Calculated properties

quartz-type AlAsO$_4$; r2SCAN+rVV10; net spin moment 0.00 μB/atom
LiY$_2$CuSe$_4$ (lithium yttrium copper selenide) (P2/m, #10); r2SCAN; compression modulus 50 GPa
TlScO$_2$ (thallium scandium oxide) (R-3m, #166); HSE06; heat of formation -2.39 eV/atom
PrSiC6 (P6/mmm); r2SCAN+rVV10; volume 11.9 Å³/atom
TlLa$_{11}$Nb$_4$O$_{28}$ (thallium lanthanum niobium oxide) (Pm, #6); HSE06; heat of formation -3.23 eV/atom
Mg3AsN (P63/mmc); HSE06; theoretical band-gap energy 1.88 eV
intermetallic Ta$_8$Au (I4/mmm, #139), spin-unpolarized; r2SCAN; crystallographic density D$_x$ 16.99 g/cm³; cohesive energy E$_c$ 7.46 eV/atom; N(E$_F$) 0.688 per eV per atom
CaLaGaGeTe$_2$ (R-3m, #166); r2SCAN; crystallographic density D$_x$ 5.08 g/cm³; decomposition energy ΔE$_d$ (compound minus competing phases) 154 meV atom⁻¹; cohesive energy E$_c$ 4.04 eV/atom; N(E$_F$) 0.17 per eV per atom
CsSeH (P21/m), (001) surface; HSE06, as a correction to r2SCAN; HSE06 electron affinity 1.32 eV; ionization energy of the lowest-energy surface (HSE06) 4.98 eV
Mo2RbO4 (P-1, triclinic); r2SCAN; heat of formation -2.06 eV/atom
half-Heusler HfCoSb (F-43m); HSE06; theoretical min. direct gap 2.49 eV
DyMg (Pm-3m), (110) surface; r2SCAN; surface formation energy 1.05 J m⁻²
CsInS$_2$ (cesium indium sulfide) (C2/c, #15), (111) surface plane; r2SCAN; surface formation energy 0.35 J m⁻²
Ta10Ni2Rh3 (Pnnm), (110) surface, no spin; r2SCAN; surface formation energy 2.78 J m⁻²
MoSn$_{15}$Ge$_{16}$Si$_{31}$As (P1, #1); r2SCAN (remark: the magnetic order is undecided); net spin moment 0.05 μB/atom
intermetallic Ti$_2$W (I4/mmm, #139); r2SCAN; net spin moment 0.35 μB/atom